DFT results

InGaZnO4 (amorphous, quench rate = 270 K/ps), In atom (bonded to 6 O; 3.81 Å from the defect) at an O vacancy holding two H (charge +2; as one H on metal and a hydroxyl; the missing O was bonded to 2 Ga and 1 Zn; nearest metals Ga at 1.8 Å, Zn at 1.9 Å, Ga at 2.4 Å, In at 2.8 Å and Zn at 3.6 Å); r²SCAN (remark: such values missed their lab check, which had only other elements; a learned potential made the glass; includes a lasting rearrangement of the glass); quadrupole coupling C_Q of ¹¹⁵In -131 MHz; field-gradient asymmetry η 0.79